ωB97X-D3(BJ) predicts that the transition state of the gas-phase ligand exchange MoO2I2 + SiH2Cl2 → MoO2ClI + SiH2ClI (singlet path) has a distance between the Si and I atoms of the bond being made of 2.72 Å and a Si–I Mayer bond order (forming bond) of 0.62.
TASK on r2SCAN geometries gives GaAs (F-43m) with Se replacing 3.7% of the As atoms (8.1×10²⁰ cm⁻³) (periodic dopants in charge state q = 0, undoped lattice parameters from r2SCAN, w/o SOC) (remark: not checked against measurements) a free-electron-to-donor ratio n/N_D of 1.
rev-vdW-DF2 predicts that H transfer from CH3CH2OH* to iPr-amd* to form HiPr-amd* and CH3CH2O* on Cu(111) (HiPr-amd: N,N'-diisopropylacetamidine, iPr-amd: N,N'-diisopropylacetamidinate) (remark: this method missed its lab check) has an energy barrier measured from the isolated adsorbed reactants of 0.08 eV.
scalar-relativistic r2SCAN gives the Cr + Ru system (two neutral atoms in free space) (interaction energy as a fraction of the bare internuclear repulsion, lowest state identified) (remark: not checked against measurements) a screening function at an interatomic distance of 1.2 Å of 0.00256, a screening function at an interatomic distance of 1.3 Å of 0.00146, a screening function at an interatomic distance of 1.4 Å of 0.000742, a screening function at an interatomic distance of 1.5 Å of 0.000292, a screening function at an interatomic distance of 1.6 Å of 3e-05 and a screening function at an interatomic distance of 1.8 Å of -0.000165.
HSE06 ΔSCF on r2SCAN geometries gives a Si-on-Ga substitution in monoclinic indium gallium zinc oxide [P2/m] (Ga and Zn ordered in rows, charge +1, atom: Ga with 5 O at 1.87 to 2.09 Å, 3.3 Å from the defect) (remark: such values missed their lab check, which had only other elements) a Ga 2p BE shift vs. pristine crystal of 0.57 eV.
r2SCAN+rVV10 predicts that the reaction SiH2(NEt2)2 → SiH(NEt2)2* + H* (SiH2(NEt2)2 = bis(diethylamino)silane) at a full inhibitor layer of (dimethylamino)trimethylsilane (bound by SiMe3(NMe2) → SiC5H14N* + ½ H2; 2.0 per nm²) on clean (110) surface of molybdenum (1.54 nm² surface unit cell) (remark: the inhibitors move aside, over an unknown barrier) has a partial charge of the reacting Si atom at the transition state from Bader analysis of 1.83 e and a partial charge of the reacting H atom at the transition state from Bader analysis of -0.38 e.
RPA+rSE@PBEsol//r2SCAN+rVV10 predicts that AlMe3 adsorbed on bare Ge(100), with buckled dimers (p(2×2)) (undissociated, 0.78 molecules/nm²) (remark: not checked against measurements; counts from the monomer, though the vapour can be largely dimers; at best metastable, as a reacted form is lower in r2SCAN+rVV10) has a ΔE_ads (negative means binding) of -0.66 eV.
ωB97M-V//ωB97X-D3(BJ) gives the gas-phase release of a singly charged bromine cation from BeBr2⁺ to form BeBr (remark: not checked against measurements) a dissociation energy at 0 K of 5.52 eV.
PBE0-D3(BJ)//ωB97X-D3(BJ) gives gaseous AcOnBu (name: butyl acetate) (remark: not checked against measurements; not a one-electron transition, so may not be a spectrum's first strong band; the ion is at best metastable) a VDE of the anion (dissociated into weakly bound fragments) of 3.48 eV.
r²SCAN gives an O atom (neighbours Ga at 1.86 Å (which has 4 O), In at 2.15 Å (5 O), In at 2.18 Å (4 O); 3.04 Å from the defect) at an O vacancy (charge +1; the missing O was bonded to 2 In and 1 Ga; nearest metals Ga at 1.7 Å, In at 1.9 Å, In at 2.7 Å, Ga at 3.1 Å and Ga at 3.2 Å) in amorphous indium gallium oxide with an atomic In:Ga ratio of 1:1 (remark: not checked against measurements; a learned potential made the glass; this form is never the stable one in HSE06) a ¹⁷O Fermi contact term of -67.0 MHz, a principal ¹⁷O hyperfine coupling constant of smallest magnitude of -50.0 MHz, a ¹⁷O hyperfine tensor eigenvalue of second-largest magnitude of -50.0 MHz and a largest-magnitude ¹⁷O A-tensor principal component of -101 MHz.
HSE gives a P-on-Y substitution in cubic yttrium(III) oxide (24d Wyckoff site with 6 oxygen neighbors, average site–O distance 2.28 Å) a d_min(P–O), q = +2 of 1.56 Å, a P dopant offset from the lattice site at q = +2 of 0.43 Å, a d_min(P–O), q = 0 of 1.66 Å and a P dopant offset from the lattice site at q = 0 of 0.47 Å.
LDA predicts that polar orthorhombic (Pca21) ZrO2 with Dy on 12.5% of the cation sites and compensating vacancies on 3.12% of the O sites (stress-free, one quasi-random Zr28Dy4O62 cell, single domain, axis 1 the long one and 3 along the polarization as counted from fluorite) (remark: not checked against measurements; a more distorted form of the stress-free polar phase is lower) has a d33 of -3.6 pm/V, a d31 of 7.2 pm/V, a d32 of -4.6 pm/V, a d15 of 2.4 pm/V, a d24 of 14.0 pm/V and an effective piezoelectric coefficient d33,f of a clamped film along c of -2.80 pm/V.
r2SCAN + transition-state theory with a kT/h prefactor predicts that a regular Si–O bond near the a-SiO2/a-InGaZnO4 interface (model 2) (0.8 Å into the amorphous SiO2 from interface 2, total charge 0, reaction: Si-O + H2 → Si-H + H-O) (remark: one path at one site in one model; more than one step, with one saddle converged; not checked against measurements) has a log10 of the zero-point-energy-corrected forward reaction frequency in Hz (s⁻¹) at 125 °C of -9.8, a log10 of the zero-point-energy-corrected forward reaction frequency in Hz (s⁻¹) at 400 °C of -0.3, a zero-point-corrected log10 of the reverse reaction rate in s⁻¹ at 125 °C of 10.5 and a zero-point-corrected log10 of the reverse reaction rate in s⁻¹ at 400 °C of 11.7.
ωB97M-V//PBE0-D3(BJ) gives the gas-phase reaction Mn(SiH3)(CO)5 → Mn(SiH3)(CO)4 + CO (remark: this method missed its lab check) a bond dissociation enthalpy at 298 K of 171.9 kJ mol⁻¹, a reaction free energy at 298 K and 1 bar of 127 kJ mol⁻¹, a reaction free energy at 500 K and 1 bar of 94 kJ mol⁻¹ and a reaction free energy at 700 K and 1 bar of 62 kJ mol⁻¹.
ωB97M(2)//PBE0-D3(BJ) predicts that the gas-phase reaction NiBr2 + NH3 → NiBr(NH2) + HBr (remark: not checked against measurements) has an enthalpy of reaction at 298 K of 93.8 kJ mol⁻¹.
transition-state theory on r2SCAN+rVV10 gives the reaction Si2H6(g) → Si2H5* + H* (dissociative adsorption; Si2H5 goes to the Si rest atom and H to the Si adatom) at an adatom and the nearest rest atom (bare Si and bare Si) on 2×2 adatom structure of clean Si(111) (surface cell area 1.54 nm²) (remark: this method missed its lab check on barriers; a lower path may exist) a log10 k (s⁻¹) for barrier crossing from the adsorbed state, 800 °C of 9.3 and a log10 k (s⁻¹) for barrier crossing from the adsorbed state, 1000 °C of 9.7.
optB88-vdW//rev-vdW-DF2 gives hexagonal WAl5(10-11) [P6322] (outer planes as cut: Al/W/Al/W at depths of 0.0/0.3/0.6/0.9 Å) (remark: not checked against measurements) a γ_surf (at mid-range chemical potentials) of 2.38 J m-2.
ωB97M-V//PBE0-D3(BJ) predicts that the gas-phase reaction CH3NC(CH3)NCH2 → CH3CNCH3 + CH2N (remark: not checked against measurements) has an enthalpy of reaction at 298 K of 312.2 kJ mol⁻¹.
transition-state theory on r2SCAN+rVV10 gives the reaction [C4H9S]* + MoCl5 → Cl* + [C4H9S]MoCl4 at a full inhibitor layer of butanethiol (bound by BuSH + OH* → C4H9S* + H2O; 5.6 per nm²) on Cu2O(100) with 5.6 bridging OH/nm² (model of native copper oxide) (lateral cell area 1.43 nm², under 10 Pa of gas) (remark: not checked against measurements; a higher saddle may lie on the way; a surface atom is drawn up, over an unknown barrier; from a constrained structure, not a true saddle; includes a rearrangement of the surface; the adsorbed precursor is ionized, so this holds only at about one per cell; the top may be a constrained point on the way into the layer; with estimated vibrations) an Arrhenius activation energy for reaction from the adsorbed state (400 °C) of 2.32 eV, a log₁₀ of the Arrhenius prefactor for the surface reaction starting from the adsorbed state, in s⁻¹, at 400 °C of 12.8 and a lg(k/s⁻¹) for the reaction starting from the adsorbed state, 400 °C of -4.5.
B3LYP-D4/C-PCM gives the rupture of the Si–N linkage upon NH2O⁻ attack on Si(NH2)3–NHSiH3 (a molecular model of silicon nitride) in aqueous media (3 additional explicit H₂O, etchant at 1 mol L⁻¹, associative reaction path) (remark: this method missed its lab check; ωB97M-V's Si-N barriers are far below those from measured etch rates) a Gibbs free energy rise ΔG (25 °C, between the two barrier-defining points of ωB97M-V) of 73.9 kJ mol⁻¹.
LC-ωPBE-D3(BJ)/SMD//B3LYP-D4 gives the aqueous cleavage of the Ti-N bond of Ti(NH2)3-NHTi(NH2)3 (a cluster model of a nitrogen-rich nitride of Ti) by H3PO4 (explicit solvation by 3 further H2O, 1 mol dm⁻³ etchant, mechanism in which the metal first coordinates the new ligand) (remark: this method missed its lab check; no saddle was found, so a constrained structure stands in for it; includes the metal's uptake of water; the metal may hold too few waters; forms with a further bridge, which can be much lower, were left out) a Gibbs free energy of TS2 (Ti–N bond cleavage) relative to the separated reactants at 25 °C of -431.7 kJ mol⁻¹.
PBEsol ΔSCF on r2SCAN+rVV10 geometries predicts that a surface Rh atom (bonded to H and 9 Rh; level with the adsorbate-free surface's top heavy atom; one of 3 alike) beside reacted HCl (split into Cl (on Rh) and H (on Rh)) on bare Rh(111) (coverage 1.01 per nm²) (remark: other products may be lower) has a Rh 3d5/2 BE (vs. E_F, one-point calibration to experiment) of 306.79 eV and a XPS chemical shift of Rh 3d5/2 from the substrate component of -0.43 eV.
DD-PBE0 on HSE06 geometries predicts that Mg on Si's site next to O on N's site in β-Si3N4 [P63/m] (charge +1, spin 1, on the N site with 3 Si at a mean 1.74 Å, about C1 symmetry, nucleus: Si with 4 N at 1.72 to 1.74 Å, 4.11 Å from the atom with the most spin, mean of 2 alike) (remark: the isotropic part lacks core polarization) has a ²⁹Si Fermi contact term of 13.7 MHz and an axial component b of the ²⁹Si hyperfine tensor (A∥ = a + 2b) of 0.12 MHz.
transition-state theory on r2SCAN+rVV10 gives the reaction Ru(PhEt)(Et-chd·H)* + H2 → RuH(PhEt)* + Et-chd·H2 on SiO2 (amorphous, 4.1 OH/nm²) with the adsorbate from O-H* + Ru(PhEt)(Et-chd) → O-Ru(PhEt)(Et-chd·H)* (lateral cell area 1.45 nm², under 10 Pa of gas) (remark: not checked against measurements; a higher saddle may lie on the way; a lower path may exist; one patch of a glass that a learned potential made; the precursor's own reaction is doubtful; the slab has a lower form) a base-10 logarithm of the per-site net rate in s⁻¹ at 150 °C, assuming no competing reactions of -5.1, a base-10 logarithm of the per-site net rate in s⁻¹ at 250 °C, assuming no competing reactions of -3.5, a base-10 logarithm of the per-site net rate in s⁻¹ at 350 °C, assuming no competing reactions of -2.3 and a base-10 logarithm of the per-site net rate in s⁻¹ at 450 °C, assuming no competing reactions of -1.5.